| Compound | Case | Theory | Remark | Result |
|---|---|---|---|---|
| α-cristobalite SiO2(101) with 4.9 Q3 silanols (single Si-OH) per nm² | reaction O-AlMe(OiPr)* → O-AlHMe* + Me2C=O (β-hydride elimination; following O-H* + AlMe2(OiPr) → O-AlMe(OiPr)* + CH4; the grafted Al is bonded to one O and one OH of the surface), 1.63 nm² slab cell | ωB97M-V//r2SCAN+rVV10 | not checked against measurements; a higher saddle may lie on the way | activation barrier 2.51 eV; reverse barrier (from the adsorbed products) 0.65 eV; overall barrier (largest rise from any state to a later one, desorption included) 2.71 eV |
| a-Si3N4 surface bearing 4.3 NH2 groups and 4.3 NH groups per nm² | reaction N-H* + GeH4 → N-GeH3* + H2, lateral cell area: 1.16 nm² | HSE06-D3(BJ)//r2SCAN+rVV10 | r2SCAN+rVV10 missed its lab check on barriers; its edge-sharing tetrahedra may be unusually reactive; one patch of a glass that a learned potential made; the slab has a lower form | activation barrier (from the adsorbed state) 1.94 eV; transition-state energy (relative to the separated reactants) 1.49 eV |
| Si(110) with H termination away from the reaction site | reaction SiH2Cl2(g) → SiHCl2* + H* (dissociative adsorption) at two top atoms that surface each other across a trough (bare Si and bare Si), 1.25 nm² slab cell | RPBE//r2SCAN+rVV10 | r2SCAN+rVV10 missed its lab check on barriers; a barrierless path may exist | activation barrier (from the adsorbed state) 0.20 eV; transition-state energy (relative to the separated reactants) 0.42 eV; reverse barrier 2.07 eV; overall barrier (largest rise from any state to a later one) 0.42 eV |
| Si(001)-(2×1):H surface with SB steps of the rebonded type, bare only at the reaction site | reaction CH3* + H* → CH4(g) (recombinative desorption) at the two atoms of the upper terrace's last dimer (Si-CH3 and Ge-H), 4.73 nm² slab cell | HSE06-D3(BJ)//r2SCAN+rVV10 with a ωB97M-V cluster correction | r2SCAN+rVV10 missed its lab check on barriers | activation barrier 2.80 eV; reverse barrier (from the adsorbed products) 1.30 eV |
| clean (110) surface of Mo | reaction BH3 → BH2* + H* (dissociative adsorption), 1.12 nm² slab cell | rev-vdW-DF2//r2SCAN+rVV10 | r2SCAN+rVV10 missed its lab check on barriers | activation barrier (from the adsorbed state) 0.39 eV; transition-state energy (relative to the separated reactants) -2.58 eV; reverse barrier 0.31 eV |
| otherwise clean Si(001)-2×1, with one C atom in the nearest like top site that isn't bonded to the site | reaction H* + H* → H2(g) (recombinative desorption) at the two atoms of one dimer (Si-H and Si-H), 2.36 nm² cell | RPBE//r2SCAN+rVV10 | r2SCAN+rVV10 missed its lab check on barriers | activation barrier 2.32 eV; reverse barrier (from the adsorbed products) 0.58 eV |
| hydroxylated (-111) surface of monoclinic HfO2, bearing 2.3 terminal and 2.3 bridging OH groups per square nanometre | reaction O-H* + O-Hf(C5H5)(NMe2)2* → (O)2Hf(C5H5)(NMe2)* + HNMe2 (later ligand exchange; following O-H* + HfCp(NMe2)3 → O-Hf(C5H5)(NMe2)2* + HNMe2; the grafted Hf is bonded to two O of the surface), 1.31 nm² slab cell | HSE06-D3(BJ)//r2SCAN+rVV10 | r2SCAN+rVV10 missed its lab check on barriers; a higher saddle may lie on the way | activation barrier 0.93 eV; reverse barrier (from the adsorbed products) 0.54 eV; overall barrier (largest rise from any state to a later one, desorption included) 0.98 eV |